| compound | case | method | remark | isotropic ²⁹Si hyperfine coupling a [MHz] | axial ²⁹Si hyperfine coupling b (A∥ = a + 2b) [MHz] |
|---|---|---|---|---|---|
| silicon (Si) | interstitial tantalum (Taᵢ), charge +2, spin 3/2, about Td symmetry, nucleus: Si with 4 Si at 2.35 to 2.36 Å, 9.73 Å from the atom with the most spin, mean of 12 alike | r²SCAN on HSE06 geometries | sensitive to the k-mesh; the isotropic part lacks core polarization | -1.13 | -0.15 |